Computed values

## Zr4CuP [P4/mcc], C atom occupying a P lattice site (C_{P}), substituted fraction x = 1/4
r2SCAN results
unit-cell edge length a: 6.433 Å
unit-cell edge length c: 5.358 Å
⟨d⟩ from the doped site to its 10 NNs: 2.666 Å
relative change in mean atomic volume: -1.932 %